DFT results

At the r2SCAN with HSE06 band edges level, Ni₅Ga₃/GaN(000-1) (remark: this method failed its lab check) shows a Φ_Bn of 1.28 eV and a Φ_Bp of 1.88 eV. At the r2SCAN level, TaSi₂/Si(100), with Y segregation shows a specific interfacial energy of 1.30 J m⁻². At the HSE06 level, I-42d CuAlS2(110) on F-43m ZnS(110) shows a valence band step from the substrate to the film of 0.70 eV. At the r2SCAN+rVV10 level, TiAl(101) on top of Zr-terminated Zr₂SnC(0001) (remark: this method failed its lab check) shows a W_sep of 3.69 J m⁻², a work of adhesion (lesser of the work of separation and twice the metal surface energy) of 3.69 J m⁻² and a θ_c of 37 deg.